[DFT (PBEsol)] Zn5S2Te3 (space group R3m), -2.25% uniaxial strain along [1-100]: unit cell dimension a = 4.038 angstrom, c-axis lattice parameter = 50.39 angstrom, crystallographic density Dx = 5.334 g/cm³, mean nearest-neighbor separation = 2.430 angstrom, min. Zn–1NN distance = 2.309 angstrom, distance from zinc to the furthest atom in its first coordination sphere = 2.625 angstrom